DFT results

crystal; case; method; remark; length of the longest Al-C bond within the adsorbed species [Å]; longest intra-adsorbate C-C bond length [Å]
Al(CH3CH(CH2)CH3)3 adsorbed on Al-terminated RuAl(100) precovered with 13.6 O per nm²; 1.61 nm² cell; rev-vdW-DF2; "the surface itself rearranges; the layer rearranges into a lower form than its reference; an adsorbed state may be short-lived; the search may have missed a lower arrangement of the layer; may include a further rebuilding of the surface"; 2.07; 1.55